Q: What does r2SCAN meta-GGA give for tetragonal La10N3Sn4 (space group I4/mmm)?
A: The real part of the dielectric function at 633 nm is 4.5 and the optical dielectric constant (imaginary part, 633 nm) is 14.